DFT results

At the r²SCAN + Landauer transport level, the fcc Cu(111) / L12 Ni3Si(111) junction (stack given from the bottom up, 4/1 in-plane cell matching, maximum strain 1.6%, parallel close-packed rows) (remark: this method missed its lab check on sharp joins of pure metals; an idealized interface; it has moments that may be an artifact) shows an area-normalized resistance of 7.41 fΩ m², an average electron reflection coefficient, incident from the bottom Cu of 90.5 %, an average reflection probability of electrons arriving from the overlying Ni3Si of 66.6 % and an area-normalized Landauer conductance of 0.1060 ×10¹⁵ S/m².